Calculated properties

At the HSE06 on r2SCAN geometries level, the recoil ejection of AlCl from the surface of Cl-for-OH exchanged (5.4 nm⁻²) reconstructed amorphous Al₂O₃ with OH (kick along the outward normal to the group fragment of 1 Al and 1 Cl as a whole with ligands that it shared with its neighbours, which has 3 Al-O and 1 Cl-Al bonds to the surface and whose Al lies 3.80 Å below the highest atom, 1.11 nm² cell at 0 K) (remark: not checked against measurements; a learned potential made the glass) shows a frozen-atom removal energy (to take neutral fragment of 1 Al and 1 Cl far away with every atom frozen) of 12.16 eV.